α-GaN, Ru replacing Ga, charge 0, spin 1/2, about Cs symmetry, nucleus: Ga with 4 N at 1.95 to 1.96 Å, 3.24 Å from the atom with the most spin, mean of 2 alike
functional: HSE06 hybrid DFT
remark: the isotropic part lacks core polarization
principal ⁶⁹Ga hyperfine value (smallest in size): 40.9 MHz
principal ⁶⁹Ga hyperfine value (middle in size): 41.4 MHz
principal ⁶⁹Ga hyperfine value (largest in size): 47.3 MHz